Mg<sub>2</sub>Cd<sub>3</sub>Se<sub>2</sub>Te<sub>3</sub> (space group Imm2, No. 44), pressure: 2 GPa | B3PW91 | computed smallest direct gap 2.351 eV
MgHfN2 (space group I41/amd) | RPA@r²SCAN | formation energy -1.60 eV/atom
K<sub>2</sub>ScSbS<sub>4</sub> (space group P2/m, No. 10) | optB86b-vdW | formation energy -1.41 eV/atom
PdPtH<sub>6</sub> (space group R-3, No. 148), (10-10)-plane biaxial strain: -1.6% | DFT (LDA) | volume 7.6 Å³/atom
Zr2AlC (space group P63/mmc), on the lattice of Ti2AlC | HISS | density of states within about 0.2 eV of the Fermi level 0.285 states/eV per atom
TiSi<sub>2</sub>O<sub>6</sub> (space group P-31m, No. 162) | LAK | volume 8.7 Å³/atom
Cs<sub>2</sub>AgPBr<sub>6</sub> (space group Fm-3m, No. 225) | DFT-PBEsol (remark: doubtful: the gap is so narrow that the bands may be inverted) | mean electron effective mass 0.23 m_e
HfSH<sub>2</sub> (space group Pmn2<sub>1</sub>, No. 31) | evGW@r²SCAN | computed band gap 1.02 eV